DFT results

Compound & Space group & experimental value & Theory & Remark & Calculated band gap [eV] \\
\hline
trigonal elemental selenium & P3$_{2}$21, trigonal & band gap 1.8 eV (grey (trigonal)) & DFT-HSE06 & doubtful: the result may owe much to the strain of another method's geometry & 1.08 \\